Calculated properties

4H-carborundum, interstitial O atom, 4H polytype, charge state -2; r²SCAN; on-site force constant of O (softest direction) 23.2 eV/Å²; on-site force constant of O (intermediate direction) 23.2 eV/Å²; on-site force constant of O (stiffest direction) 26.5 eV/Å²
beta-gallium sesquioxide, three-coordinate oxygen site adjoining two Ga-centered tetrahedra; HSE06; on-site force constant of O (softest direction) 5.7 eV/Å²; on-site force constant of O (intermediate direction) 21.9 eV/Å²; on-site force constant of O (stiffest direction) 26.0 eV/Å²
zinc-blende aluminium arsenide, interstitial O atom, defect charge of -2; r²SCAN; on-site force constant of O (in any direction) 10.4 eV/Å²
zinc-blende boron monophosphide, O on the P site, electrically neutral, paramagnetic with 1 unpaired e⁻; r²SCAN; on-site force constant of O (softest direction) 8.9 eV/Å²; on-site force constant of O (intermediate direction) 14.2 eV/Å²; on-site force constant of O (stiffest direction) 14.2 eV/Å²